First-principles data

α-magnesium metal (+0.75% uniaxial strain along [11-20]) was studied in EAM (force field), where its lowest optical phonon at the zone centre (negative if imaginary) equals 130.3 cm⁻¹. PdCd3 (Pm-3m) (+3% uniaxial strain along [001]) was studied in DFT-PBEsol, where its lowest optical phonon at the zone centre (negative if imaginary) equals 88.30 cm⁻¹. intermetallic PdNiSn2 (No. 11) was studied in PET-OMat-S (machine-learned potential), where its lowest optical phonon at the zone centre (negative if imaginary) equals 65.77 cm⁻¹. intermetallic MoRu (No. 187) (-2.4% biaxial strain in the (0001) plane) was studied in MACE-MPA-0 (machine-learned potential), where its lowest optical phonon at the zone centre (negative if imaginary) equals 125.3 cm⁻¹. Na2PbO2 (P212121) was studied in SevenNet-l3i5+D3(BJ) (machine-learned potential), where its lowest optical phonon at the zone centre (negative if imaginary) equals 37.97 cm⁻¹. yttrium gallium oxide (YGaO3) (No. 155) (on the lattice of YAlO3) was studied in DFT-PBE, where its lowest optical phonon at the zone centre (negative if imaginary) equals 132.5 cm⁻¹. Within DFT-PBE, intermetallic Ag2CdPb (No. 25) is found to have a lowest optical phonon at the zone centre (negative if imaginary) of 47.17 cm⁻¹. graphite (carbon) (No. 194) (+1% biaxial strain in the (0001) plane) was studied in rVV10 (remark: doubtful), where its lowest optical phonon at the zone centre (negative if imaginary) equals -48.11 cm⁻¹.